First-principles data

Crystal, Case, Theory, Remark, Result
the reaction MoCpN(CO)* → MoCp(CO)* + N* on Mo(110), -, harmonic transition-state theory on rev-vdW-DF2, this method missed its lab check on barriers, log10 of the forward rate constant in s⁻¹ at 200 °C 4.2; log10 of the forward rate constant in s⁻¹ at 300 °C 5.8; log10 of the forward rate constant in s⁻¹ at 400 °C 6.9
the gas-phase dissociative ionization e⁻ + Si(NMe2)3(OH) → Si(NMe2)2(OH)⁺ + NMe2 + 2 e⁻, -, ωB97M-V//ωB97X-D3(BJ), not checked against measurements, thermodynamic energy threshold E_thr at 0 K 9.64 eV
Si–O bond cleavage in Si(OH)F₂-OSiH₃ (a cluster model of SiO₂) by HF₂⁻ in aqueous solution, "2 additional explicit water molecules, 1 M etchant, associative mechanism", DLPNO-CCSD(T)/CBS//B3LYP-D4 plus ωB97M-V/SMD solvation, this method missed its lab check, Gibbs free energy change for forming the third intermediate (adduct) from the isolated reactants at 25 °C 3.0 kJ mol⁻¹; ΔG‡ of TS4 (Si–O bond scission) measured from the separated reactants at 25 °C 2.3 kJ mol⁻¹; ΔG of the product complex vs. separated reactants (25 °C) -18.9 kJ mol⁻¹
non-crystalline In–Ga–Zn oxide with [In]:[Ga]:[Zn] = 2:1:2, "O atom (bonded to 1 In, 1 Ga and 2 Zn; 3.64 Å from the defect) at interstitial H (charge +1; as a hydroxyl; nearest metals Ga at 2.3 Å, Zn at 2.4 Å, Ga at 2.5 Å, Ga at 2.9 Å and In at 3.3 Å)", r2SCAN, such values missed their lab check; a learned potential made the glass; includes a lasting rearrangement of the glass, electric quadrupole coupling constant C_Q of the O-17 nucleus -1.56 MHz; quadrupole asymmetry parameter η 0.17